Simulation summary

| Formula | System | Method | Remark | Result |
|---|---|---|---|---|
| CH3-capped (101) facet of SiO2 in the α-cristobalite phase with 4.9 Si–CH3 bonds per nm² | F atom (bonded to Si of the surface) of reacted ClF3 (split into ClF (with no bond to the surface), CH3F (with CH3 from the slab, with no bond to the surface) and F (on Si)), adsorbed at a surface density of 0.61 × 10¹⁴ per cm² | r2SCAN ΔSCF on r2SCAN+rVV10 geometries | its lab check passed, but had no case like this; other products may be lower | core-level F 1s binding energy (from the vacuum level of the adsorbate-free surface, calibrated to one measured line) 691.83 eV |
| clean RuAl(110) | F atom (bonded to C; one of 3 alike) of intact adsorbed CF3COOH, adsorbed at a surface density of 1.00 × 10¹⁴ per cm² | r2SCAN ΔSCF on r2SCAN+rVV10 geometries | its lab check passed, but had no case like this | core-level F 1s binding energy (from the Fermi level, calibrated to one measured line) 687.78 eV |
| amorphous Al2O3 surface with OH at an areal density of 7.2 nm⁻² | F atom (bonded to Si, and to Al of the surface) of intact adsorbed SiMe3F, adsorbed at a surface density of 0.90 × 10¹⁴ per cm² | r2SCAN ΔSCF on r2SCAN+rVV10 geometries | its lab check passed, but had no case like this; one small patch, and a learned potential made the glass; the surface is metastable, as it has a lower form | core-level F 1s binding energy (from the vacuum level of the adsorbate-free surface, calibrated to one measured line) 692.71 eV |
| SiO2 on (1-100)-oriented SiC (4H polytype) | added F atom (bonded to 1 Si at 1.59 Å; 1.2 Å into the amorphous SiO2 from the interface) at a Si dangling bond (backed by three C) with added F (charge 0; 0.5 Å into the amorphous SiO2 from the interface) in a stack | PBEsol ΔSCF on HSE06 geometries | atoms' shifts narrowly missed their lab check; one small model of the interface | core-level F 1s binding energy (from the valence band maximum of 4H-SiC, calibrated to one measured line) 684.78 eV |
| fluorinated monoclinic HfO2(-111) with a surface F density of 18.3 × 10¹⁴ cm⁻² | surface F atom (bonded to 2 Hf; 0.3 Å below the adsorbate-free surface's top heavy atom; one of 3 alike) beside intact adsorbed SiMe3(NMe2), adsorbed at a surface density of 0.76 × 10¹⁴ per cm² | PBEsol ΔSCF on r2SCAN+rVV10 geometries | its lab check passed, but had no case like this; the surface is metastable, as it has a lower form; a bond of the surface opens | core-level F 1s binding energy (from the vacuum level of the adsorbate-free surface, calibrated to one measured line) 692.51 eV |
| bare Mo(110) | F atom (bonded to Mo, and to Mo of the surface; F-Mo 2.14 Å, F-surface Mo 2.03 Å; one of 2 alike) of intact adsorbed MoF6, coverage 0.89 per nm² | PBEsol ΔSCF on r2SCAN+rVV10 geometries | its lab check passed, but had no case like this; at best metastable, as a reacted form is lower | core-level F 1s binding energy (from the Fermi level, calibrated to one measured line) 684.37 eV |
| Si(100)-(2×1) with every dimer capped by one OH and one H, the OH groups aligned on one side of the row | F atom (in C4F5; bonded to C; F-C 1.36 Å) of reacted hexafluorobutadiene (split into C4F5 (on Si) and F (on Si)), adsorbed at a surface density of 0.85 × 10¹⁴ per cm² | PBEsol ΔSCF on r2SCAN+rVV10 geometries | its lab check passed, but had no case like this; other products may be lower | core-level F 1s binding energy (from the vacuum level of the adsorbate-free surface, calibrated to one measured line) 691.69 eV |
| clean NiAl(110) | F atom (bonded to Al of the surface) of reacted CF3 (split into CF2 (on Ni) and F (on Al)), adsorbed at a surface density of 1.08 × 10¹⁴ per cm² | RPBE ΔSCF on r2SCAN+rVV10 geometries | its lab check passed, but had no case like this; other products may be lower | core-level F 1s binding energy (from the Fermi level, calibrated to one measured line) 683.42 eV |
| bare (010) surface of NiSi (space group Pnma, b < a and b < c) | F atom (in C4F6, which has no bond to the surface; bonded to C; F-C 1.34 Å; one of 4 alike) of reacted octafluorocyclobutane (split into C4F6 (with no bond to the surface) and 2 × F (on Si)), adsorbed at a surface density of 0.89 × 10¹⁴ per cm² | r2SCAN ΔSCF on r2SCAN+rVV10 geometries | its lab check passed, but had no case like this; the thin slab distorts; the surface is metastable, as it has a lower form; other products may be lower; a charge-transfer final state, so the main line may lie higher | core-level F 1s binding energy (from the Fermi level, calibrated to one measured line) 688.02 eV |
| clean Ir(111) | F atom (bonded to N; one of 3 alike) of intact adsorbed NF3, adsorbed at a surface density of 0.98 × 10¹⁴ per cm² | PBEsol ΔSCF on r2SCAN+rVV10 geometries | its lab check passed, but had no case like this; at best metastable, as a reacted form is lower | core-level F 1s binding energy (from the Fermi level, calibrated to one measured line) 685.66 eV |
| clean W(110) | F atom (bonded to 2 W of the surface; one of 2 alike) of reacted F2 (split into 2 × F (on W)), adsorbed at a surface density of 0.88 × 10¹⁴ per cm² | PBEsol ΔSCF on r2SCAN+rVV10 geometries | its lab check passed, but had no case like this; other products may be lower | core-level F 1s binding energy (from the Fermi level, calibrated to one measured line) 684.49 eV |
| clean amorphous InGaZnO4 surface | F atom (bonded to Ga of the surface; F-surface Ga 1.86 Å) of reacted NF3 (split into NO (with O from the slab, on O), F (on In and Zn) and 2 × F (on Ga)), adsorbed at a surface density of 0.86 × 10¹⁴ per cm² | HSE06 ΔSCF on r2SCAN+rVV10 geometries | its lab check passed, but had no case like this; one small patch, and a learned potential made the glass; other products may be lower | core-level F 1s binding energy (from the vacuum level of the adsorbate-free surface, calibrated to one measured line) 690.12 eV |
| model 3 of the SiO2/Si(001) interface | added F atom (bonded to 1 Si at 1.62 Å; 2.2 Å into the Si from the interface) at a regular Si-Si bond with added 2 F (charge 0; 0.6 Å into the Si from the interface) in a stack | PBEsol ΔSCF on HSE06 geometries | atoms' shifts narrowly missed their lab check; one small model of the interface; atoms move off their sites | core-level F 1s binding energy (from the valence band maximum of Si, calibrated to one measured line) 685.63 eV |
| NH2/NH-terminated β-Si3N4(0001) with 6.0 NH2 nm⁻² and 6.0 NH nm⁻² | F atom (bonded to Si; F-Si 1.65 Å; one of 2 alike) of intact adsorbed SiF4, adsorbed at a surface density of 0.67 × 10¹⁴ per cm² | PBEsol ΔSCF on r2SCAN+rVV10 geometries | its lab check passed, but had no case like this | core-level F 1s binding energy (from the vacuum level of the adsorbate-free surface, calibrated to one measured line) 689.48 eV |
| fluorinated anatase TiO2(101), with 5.2 terminal F and 5.2 bridging F per nm² | surface F atom (bonded to 2 Ti; 1.1 Å below the surface's top heavy atom; one of 6 alike) | HSE06 ΔSCF on r2SCAN+rVV10 geometries | its lab check passed, but had no case like this | core-level F 1s binding energy (from the vacuum level, calibrated to one measured line) 692.09 eV |
| (2×2)-O_hcp/Ru(0001) at θ_O = 0.25 | F atom (bonded to Ru of the surface) of adsorbed atomic F, adsorbed at a surface density of 0.99 × 10¹⁴ per cm² | r2SCAN ΔSCF on r2SCAN+rVV10 geometries | its lab check passed, but had no case like this | core-level F 1s binding energy (from the Fermi level, calibrated to one measured line) 681.98 eV |
| clean Cu(111) | F atom (bonded to C; F-C 1.36 Å; one of 4 alike) of intact adsorbed hexafluorobutadiene, adsorbed at a surface density of 1.14 × 10¹⁴ per cm² | RPBE ΔSCF on r2SCAN+rVV10 geometries | its lab check passed, but had no case like this | core-level F 1s binding energy (from the Fermi level, calibrated to one measured line) 685.83 eV |
| gaseous carbon tetrafluoride (CF4) | F atom (bonded to C; one of 4 alike), isolated molecule | RPBE ΔSCF on r2SCAN+rVV10 geometries | - | core-level F 1s binding energy (from the vacuum level, calibrated to one measured line) 695.15 eV; core-level F 1s binding-energy shift (relative to F bonded to H in gaseous HF) 0.84 eV |
| clean Rh(111) | F atom (bonded to 3 Rh of the surface) of adsorbed atomic F, adsorbed at a surface density of 1.01 × 10¹⁴ per cm² | RPBE ΔSCF on r2SCAN+rVV10 geometries | its lab check passed, but had no case like this | core-level F 1s binding energy (from the Fermi level, calibrated to one measured line) 682.77 eV |
| bare TiN(100) | F atom (bonded to Ti of the surface) of reacted hexafluorobutadiene (split into C4F5 (on Ti) and F (on Ti)), coverage 0.86 per nm² | RPBE ΔSCF on r2SCAN+rVV10 geometries | its lab check passed, but had no case like this; other products may be lower | core-level F 1s binding energy (from the Fermi level, calibrated to one measured line) 683.83 eV |
| bare monoclinic-phase ZrO2 (-111) substrate | F atom (in F5W; bonded to W, and to Zr of the surface; F-W 2.08 Å, F-surface Zr 2.14 Å) of reacted WF6 (split into F5W (on O and Zr) and F (on Zr)), adsorbed at a surface density of 0.75 × 10¹⁴ per cm² | PBEsol ΔSCF on r2SCAN+rVV10 geometries | its lab check passed, but had no case like this; other products may be lower | core-level F 1s binding energy (from the vacuum level of the adsorbate-free surface, calibrated to one measured line) 690.01 eV |
| amorphous HfO2 between TiN(001) electrodes with 5.2 more O per nm² | added F atom (bonded to 5 Ti at 2.17 to 2.38 Å; 2.3 Å into the electrode from the electrode's outer plane) at interstitial F (2.3 Å into the electrode from the electrode's outer plane) in a stack | PBEsol ΔSCF on r2SCAN geometries | atoms' shifts narrowly missed their lab check; one small model of the interface; the stack has a lower, rebuilt form; includes a wider rearrangement of the stack; atoms move off their sites; a lower structure may be missing | core-level F 1s binding energy (from the Fermi level, calibrated to one measured line) 686.14 eV |